TiNbC2 [R-3m], W substituting for Ti, 1 in 7 by r2SCAN -> a 3.120 angstrom, length of lattice vector c 15.26 angstrom, mean dopant–neighbour distance over the 6 closest atoms 2.183 angstrom, lattice volume change on a per-atom basis -0.024 %
Sn4S5Se3 [R3m] by PBE -> a 7.571 angstrom, length of lattice vector c 18.75 angstrom, density 4.667 g/cm³, average nearest-neighbor distance 2.639 angstrom, average distance from Se to its 3 nearest neighbors 2.737 angstrom
Hg2ZnTe3 [C2], Li incorporated on the Hg sublattice (Li_Hg), 1 in 8 by r2SCAN -> a 7.378 angstrom, cell length b 4.747 angstrom, length of lattice vector c 10.23 angstrom, mean dopant–neighbour distance over the 2 closest atoms 2.763 angstrom, lattice volume change on a per-atom basis -3.467 %
MgZn2Te3 [P-4m2] by PBEsol -> a 4.362 angstrom, length of lattice vector c 18.71 angstrom
LaTi3Si4 [Pm], Sb substituting for Si (site 3 of 4), 12.5% Sb by r2SCAN -> a 5.314 angstrom, cell length b 3.816 angstrom, length of lattice vector c 7.209 angstrom, mean dopant–neighbour distance over the 9 closest atoms 2.859 angstrom, lattice volume change on a per-atom basis 2.523 %
GaAl3N2P2 [Pm], Se incorporated on the P sublattice (Se_P) (next to 2 Al and 2 Ga), 1 in 8 by PBE -> a 5.732 angstrom, cell length b 3.503 angstrom, length of lattice vector c 6.128 angstrom, mean dopant–neighbour distance over the 4 closest atoms 2.482 angstrom, lattice volume change on a per-atom basis 1.118 %
Ta3NbO10 [Pm], N incorporated on the O sublattice (N_O) (site 8 of 10), 10% N by PBE -> a 3.912 angstrom, cell length b 3.859 angstrom, length of lattice vector c 13.26 angstrom, mean dopant–neighbour distance over the 2 closest atoms 1.945 angstrom, lattice volume change on a per-atom basis 0.735 %
delta′-NbN [P63/mmc] by PBE -> a 2.983 angstrom, length of lattice vector c 5.570 angstrom [experiment: a = 2.968, c = 5.549 Å (δ', anti-NiAs type, 298 K)]
Ta3B4 [Immm], C incorporated on the B sublattice (C_B) (9-fold site), 1 in 20 by r2SCAN -> a 3.125 angstrom, cell length b 3.285 angstrom, length of lattice vector c 13.99 angstrom, mean dopant–neighbour distance over the 2 closest atoms 1.831 angstrom, lattice volume change on a per-atom basis -0.439 %
Ge2Si3 [Cm], Al incorporated on the Si sublattice (Al_Si) (site 4 of 6), 1 in 18 by PBEsol -> a 13.03 angstrom, cell length b 3.909 angstrom, length of lattice vector c 9.603 angstrom, mean dopant–neighbour distance over the 4 closest atoms 2.444 angstrom, lattice volume change on a per-atom basis 0.781 %
HfZrTiN3 [Imm2] by r2SCAN -> a 3.160 angstrom, cell length b 4.466 angstrom, length of lattice vector c 9.474 angstrom, density 8.933 g/cm³, average nearest-neighbor distance 2.205 angstrom, minimum nearest-neighbour distance 2.190 angstrom
HfTiO4 [Pmc21] by r2SCAN -> a 3.863 angstrom, cell length b 9.302 angstrom, length of lattice vector c 6.147 angstrom
GeSi2 [I-4m2] by PBE -> a 3.939 angstrom, length of lattice vector c 16.66 angstrom, density 3.309 g/cm³, average nearest-neighbor distance 2.402 angstrom, shortest distance between non-H atoms 2.384 angstrom
MoSeTe [Pm], Sb incorporated on the Mo sublattice (Sb_Mo) (next to 2 Mo, 2 Se and 4 Te), 12.5% Sb by PBE+D3(BJ) -> a 6.162 angstrom, cell length b 3.382 angstrom, length of lattice vector c 13.24 angstrom, mean dopant–neighbour distance over the 8 closest atoms 2.929 angstrom, lattice volume change on a per-atom basis 2.734 %
TiWC2 [R-3m], B incorporated on the C sublattice (B_C), 1 in 26 by r2SCAN -> a 3.060 angstrom, length of lattice vector c 15.12 angstrom, mean dopant–neighbour distance over the 6 closest atoms 2.190 angstrom, lattice volume change on a per-atom basis 0.303 %
Ge3Si3SeN7 [R3], far pair by PBEsol -> a 9.680 angstrom, length of lattice vector c 12.01 angstrom, d_min(Se–Se) 5.936 angstrom
ZrNb3C4 [R-3m], Hf incorporated on the Zr sublattice (Hf_Zr), 1 in 4 by PBEsol -> a 3.178 angstrom, length of lattice vector c 31.19 angstrom, mean dopant–neighbour distance over the 6 closest atoms 2.285 angstrom, lattice volume change on a per-atom basis -0.235 %
Y2NP [R-3m], Ba incorporated on the Y sublattice (Ba_Y), 1 in 14 by PBEsol -> a 3.692 angstrom, length of lattice vector c 18.75 angstrom, mean dopant–neighbour distance over the 6 closest atoms 2.848 angstrom, lattice volume change on a per-atom basis 3.519 %
WMoSe3Te [P3m1], Sb incorporated on the Te sublattice (Sb_Te), 1 in 4 by rev-vdW-DF2 -> a 3.352 angstrom, length of lattice vector c 13.30 angstrom, mean dopant–neighbour distance over the 3 closest atoms 2.791 angstrom, lattice volume change on a per-atom basis -0.454 %
W2MoSi6 [I4/mmm] by PBEsol -> a 3.201 angstrom, length of lattice vector c 23.45 angstrom, density 8.735 g/cm³, average nearest-neighbor distance 2.590 angstrom, minimum nearest-neighbour distance 2.571 angstrom
NaLiSn4As4 [P-1], In substituting for Sn (site 1 of 2), 1 in 12 by r2SCAN -> a 4.004 angstrom, cell length b 6.996 angstrom, length of lattice vector c 9.262 angstrom, mean dopant–neighbour distance over the 3 closest atoms 2.666 angstrom, lattice volume change on a per-atom basis 0.861 %
GeSi9C2 [Cm], Al incorporated on the Si sublattice (Al_Si) (site 4 of 9), 1 in 18 by r2SCAN -> a 18.95 angstrom, cell length b 3.543 angstrom, length of lattice vector c 6.305 angstrom, mean dopant–nearest-neighbour distance 1.973 angstrom, lattice volume change on a per-atom basis 0.391 %
VNbSe2S2 [P3m1] by rev-vdW-DF2 -> a 3.340 angstrom, length of lattice vector c 12.03 angstrom
LiAc4HgGe2 [R-3m], Mg substituting for Hg, 1 in 4 by r2SCAN -> a 5.590 angstrom, length of lattice vector c 27.52 angstrom, mean dopant–neighbour distance over the 8 closest atoms 3.438 angstrom, lattice volume change on a per-atom basis -0.032 %